| Crystal | Space group | Case | Theory | Remark | Result |
|---|---|---|---|---|---|
| Pt2Al3 | P-3m1 | free-standing 1.17 nm thick (10-10) film, 10 atomic layers, both faces Al-terminated, 300 K, current along [1-210] | r2SCAN | not checked against measurements | ballistic conductance per unit width G/W 5.26 G₀/nm; ballistic conductance per unit cross-sectional area 0.349 ×10¹⁵ S/m²; ballistic conductance per unit area relative to bulk 0.722; ratio of electrical conductivity to that of the bulk for a common constant relaxation time 0.709 |
| tantalum carbide | #225 | suspended (100)-oriented film, 0.45 nm in thickness,, 2 atomic layers thick, [011] transport direction, T = 300 K | r2SCAN | not checked against measurements | ballistic conductance per unit width at E − E_F = -0.2 eV 5.78 G₀/nm; ballistic conductance per unit width at E − E_F = -0.1 eV 5.85 G₀/nm; ballistic conductance per unit width at E − E_F = +0.1 eV 6.44 G₀/nm; ballistic conductance per unit width at E − E_F = +0.2 eV 6.59 G₀/nm |
| WSi2 | I4/mmm | free-standing 4.09 nm thick (110) film, 18 atomic layers, 300 K, current along [1-1-1] | RPBE on rescaled r²SCAN geometries | not checked against measurements | ballistic conductance per unit width at E − E_F = -0.2 eV 13.9 G₀/nm; ballistic conductance per unit width at E − E_F = -0.1 eV 11.9 G₀/nm; ballistic conductance per unit width at E − E_F = +0.1 eV 12.5 G₀/nm; ballistic conductance per unit width at E − E_F = +0.2 eV 12.1 G₀/nm |
| Al₃Cu₂ | #164 | suspended (0001)-oriented film, 1 nm in thickness,, 10 atomic layers thick, terminated on each side by Al 0.95 Å above the next Cu plane before relaxation, current in the [11-20] direction at 300 K | PBEsol on rescaled r²SCAN geometries | not checked against measurements | ballistic conductance per unit width at E − E_F = -0.2 eV 8.99 G₀/nm; ballistic conductance per unit width at E − E_F = -0.1 eV 9.40 G₀/nm; ballistic conductance per unit width at E − E_F = +0.1 eV 9.58 G₀/nm; ballistic conductance per unit width at E − E_F = +0.2 eV 8.38 G₀/nm |
| niobium | #229 | suspended (110)-oriented film, 0.7 nm in thickness,, thickness: 3 atomic layers, top-side adsorbate: ordered F at 6.4 atoms/nm², temperature: 300 K, transport direction: [001] | r2SCAN | not checked against measurements | ballistic conductance per unit width G/W 11.7 G₀/nm; ballistic conductance per unit cross-sectional area 1.29 ×10¹⁵ S/m²; ballistic conductance per unit area relative to bulk 0.674; ratio of electrical conductivity to that of the bulk for a common constant relaxation time 0.615; G_bal/G_bal,clean along the same crystal direction 0.758 |
| AlPt | #198 | suspended (100)-oriented film, 4.88 nm in thickness,, thickness: 40 atomic layers, termination on both faces: Al/Pt cut 0.92 Å above the next Al/Pt layer, temperature: 300 K, current direction: less conductive in-plane <100> | RPBE on rescaled r²SCAN geometries | not checked against measurements | ballistic conductance per unit width G/W 11.2 G₀/nm; ballistic conductance per unit cross-sectional area 0.175 ×10¹⁵ S/m²; ballistic conductance per unit area relative to bulk 0.754; ratio of electrical conductivity to that of the bulk for a common constant relaxation time 0.722 |
| HfAl₃ | #139 | suspended (101)-oriented film, 2.96 nm in thickness,, D0₂₂ structure, 33 atomic layers, Al-terminated on both faces with the cut 0.90 Å above the next Al layer, 300 K, current along [010] | PBEsol on rescaled r²SCAN geometries | not checked against measurements; partly reconstructed from the ideal cut | ballistic conductance per unit width G/W 15.9 G₀/nm; ballistic conductance per unit cross-sectional area 0.417 ×10¹⁵ S/m²; ballistic conductance per unit area relative to bulk 0.800; ratio of electrical conductivity to that of the bulk for a common constant relaxation time 0.676 |
| trimolybdenum silicide | #223 | suspended (100)-oriented film, 0.18 nm in thickness,, thickness 1 atomic layer, Mo/Si-terminated on both sides, T = 300 K, transport along the more conducting of the in-plane <100> axes | PBEsol + non-self-consistent spin-orbit coupling on rescaled r²SCAN geometries | not checked against measurements; partly reconstructed from the ideal cut; functionals differ widely on its moments; very sensitive to the Fermi level | ballistic conductance per unit width G/W 1.09 G₀/nm; ballistic conductance per unit cross-sectional area 0.465 ×10¹⁵ S/m²; ballistic conductance per unit area relative to bulk 0.577; ratio of electrical conductivity to that of the bulk for a common constant relaxation time 0.507 |